TM predicts that Sr₂TiRuO₆ in I4/m (under 20 GPa) has a net magnetization of 0.2 μB/atom.
DFT (PBEsol) gives MgCoGa in I4mm (constrained to the MgRuGa lattice) a net magnetization of 0.2 μB/atom.
DFT (PBEsol) gives anhydrous copper nitroprusside (FeCuC₅N₆O) ((001) biaxial strain, ε = -2.4%) a net magnetization of 0.1 μB/atom.
HISS gives EuCa₂Zn₂ in Cmmm a net magnetization of 1.5 μB/atom.
HSE06 hybrid DFT gives Ti₂CuIn in P4/mmm a net magnetization of 0.5 μB/atom.
HSE06 hybrid DFT predicts that TaVTi₄Ga₂ in I4/mmm has a net magnetization of 0.4 μB/atom.
PBEsol+SOC predicts that Fe₃PbSb₂ in P6̄m2 has a net magnetization of 1.2 μB/atom.
r2SCAN meta-GGA predicts that CoNi₇ in Cmmm (remark: doubtful: the run may have ended in a false, metastable or unconverged electronic or spin state) has a net magnetization of 0.6 μB/atom.
When ScCo2Sn (Fm-3m) is measured, the saturation moment per atom is 0.255 μB (at 4.2 or 5 K). DFT (PBEsol) gives ScCo₂Sn in Fm3̄m a net magnetization of 0.3 μB/atom.
BEEF-vdW predicts that Co₃Al₂Si in P4/mmm has a net magnetization of 0.2 μB/atom.
AM05+SOC gives TiBiS₂ in P6̄m2 a net magnetization of 0.1 μB/atom.
r2SCAN meta-GGA predicts that Co₃Zn in P4/mmm has a net magnetization of 1.3 μB/atom.